Computed values

r2SCAN+rVV10 predicts that the reaction O-H* + WF6 → O-WF5* + HF at a full inhibitor layer of (dimethylamino)trimethylsilane (bound by SiMe3(NMe2) + H* → SiC3H9* + C2H7N; 2.8 per nm²), less one molecule per cell, on amorphous SiO2 with 4.1 OH per nm² (1.45 nm² cell) (remark: one patch of a glass that a learned potential made; the slab has a lower form) has a reacting H-F distance at the transition state of 1.11 Å, a reacting W-O distance at the transition state of 2.05 Å, a reacting O-H distance at the transition state of 1.28 Å and a reacting W-F distance at the transition state of 2.16 Å.